Within hybrid DFT (HSE06), LiAs₃O₄Cl₂ in Pc is found to have a theoretical smallest valence-to-conduction band separation at the same k-point of 3.79 eV.
K3GeClF6 in P4/mbm was studied in hybrid DFT (HSE06), where its theoretical smallest valence-to-conduction band separation at the same k-point equals 6.75 eV.